Q: What does r²SCAN+rVV10 give for a ferroelectric Pca2_1 Hf0.5Zr0.5O2(111) film sandwiched between Ru(0001) electrodes under short-circuit conditions (6 cation planes thick, ordered alloy, hcp Ru strained to fit the film, abrupt single-domain model, polarization counted from cubic fluorite, with 1/2 H added for each outermost cation at its top interface, polarized away from the top interface) (remark: not checked against measurements)?
A: The out-of-plane polarisation at the film centre normalised to the bulk value is 106 %.

Task: estimate the r²SCAN+rVV10 result for a ferroelectric Pca2_1 Hf0.5Zr0.5O2(001) film sandwiched between Mo(110) electrodes under short-circuit conditions (8 cation planes thick, ordered alloy, bcc Mo strained to fit the film, abrupt single-domain model, polarization counted from cubic fluorite, with Ti in place of all the outermost cations at its top interface, polarized away from the top interface) (remark: not checked against measurements).
Answer: out-of-plane polarisation at the film centre normalised to the bulk value 105 %